Formula, Space group, Case, Functional, Result
VWB2, Amm2, -, r2SCAN+rVV10, "near-Fermi-level density of states (DOS, window half-width ≈ 0.2 eV) 0.423 states/eV per atom; average v_F 4.856 10⁵ m/s"
NbCo2, P63/mmc, -1% uniaxial strain along [0001], AM05, "near-Fermi-level density of states (DOS, window half-width ≈ 0.4 eV) 1.450 states/eV per atom; spin polarization near E_F -6.34 %; largest atomic spin magnetic moment 0.649 μB"
BaMgMnO4, I4mm, -, r²SCAN, D_calc 4.945 g/cc; average nearest-neighbour interatomic distance 2.010 angstrom; unit-cell edge length a 3.750 angstrom; lattice constant c 13.40 angstrom; mean distance d_avg of the 9 nearest atoms from the Mg site 2.498 angstrom
Mg3Y2CuAu, C2, Amm2 order, optB88-vdW, "near-Fermi-level density of states (DOS, window half-width ≈ 0.4 eV) 0.625 states/eV per atom"